First-principles data

SevenNet-l3i5 (machine-learned potential) run on NaYAs2O7 in #5 finished: volume per atom = 15.1 Å3/atom
PET-OMAD-S (machine-learned potential) run on PbSe2 in I4/mcm finished: volume per atom = 26.2 Å3/atom
SevenNet-l3i5 (machine-learned potential) run on MgAl2GeO6 in #146 finished: volume per atom = 9.3 Å3/atom
PET-OMat-S+D3(BJ) (machine-learned potential) run on Cs2KAu3Br6 in #12 finished: volume per atom = 50.9 Å3/atom